First-principles data

formula, space group, system, method, remark, result
vanadium aluminum carbide V2AlC, P6_3/mmc, diffusion of interstitial chromium, optB86b-vdW on r2SCAN geometries, not checked against measurements, migration barrier (within the (001) plane) 0.46 eV; upper bound on the migration barrier (in all three dimensions) 4.33 eV; solution energy at the highest saddle (against bulk Cr) 4.31 eV
diffusion of the Sc self-interstitial along the Σ3 (112)[1-10] symmetric tilt grain boundary in L12 Al3Sc, -, -, RPBE, not checked against measurements; a path might leave an antisite behind, migration barrier (along [1-10]) 2.08 eV
tantalum nitride TaN, P-6m2, "lithium diffusing by the vacancy mechanism, on Ta's site, paired with a vacancy of Ta", optB86b-vdW on r2SCAN geometries, not checked against measurements; a structure wasn't relaxed in its final electronic state; activation energies built on it missed their lab check, migration barrier (within the (001) plane) 2.86 eV; upper bound on the migration barrier (in all three dimensions) 4.53 eV; top of the highest hop in which the guest moves (above the lowest guest-vacancy pair) 0.53 eV
Ta2C, P-3m1, Be migration by the interstitial mechanism, optB86b-vdW on r2SCAN geometries, not checked against measurements, migration barrier (within the (001) plane) 3.20 eV; upper bound on the migration barrier (in all three dimensions) 4.30 eV; solution energy at the highest saddle (against bulk Be) 4.90 eV
molybdenum carbide MoC, P-6m2, "nickel diffusing by the vacancy mechanism, on C's site, paired with a vacancy of C", RPBE on r2SCAN geometries, not checked against measurements; activation energies built on it missed their lab check, migration barrier (within the (001) plane) 1.72 eV; upper bound on the migration barrier (in all three dimensions) 3.79 eV; top of the highest hop in which the guest moves (above the lowest guest-vacancy pair) 0.22 eV
zinc-blende GaP, F-43m, "Be migration by the interstitial mechanism, path: the lowest for long-range travel, charge +2", DFT-PBEsol, not checked against measurements, migration barrier 0.86 eV; migration volume (positive if pressure raises the barrier) -1.5 Å³; slope of the migration barrier with tensile biaxial strain in the (001) plane (minimum over orientations) 3 meV/%; slope of the migration barrier with tensile biaxial strain in the (001) plane (maximum over orientations) 12 meV/%; slope of the migration barrier with tensile strain under uniaxial stress along [110] (minimum over orientations) -13 meV/%; slope of the migration barrier with tensile strain under uniaxial stress along [110] (maximum over orientations) 19 meV/%
Ru-Al compound Ru2Al3, I4/mmm, "silicon diffusing by the vacancy mechanism, on Al's site, paired with a vacancy of Al", RPBE on r2SCAN geometries, not checked against measurements; activation energies built on it missed their lab check, migration barrier (within the (001) plane) 1.20 eV; upper bound on the migration barrier (in all three dimensions) 3.14 eV; top of the highest hop in which the guest moves (above the lowest guest-vacancy pair) 1.20 eV
tantalum aluminum carbide Ta2AlC, P6_3/mmc, "cadmium diffusing by the vacancy mechanism, on Al's site, paired with a vacancy of Al", optB86b-vdW on r2SCAN geometries, not checked against measurements; activation energies built on it missed their lab check, migration barrier (within the (001) plane) 0.67 eV; top of the highest hop in which the guest moves (above the lowest guest-vacancy pair) 0.57 eV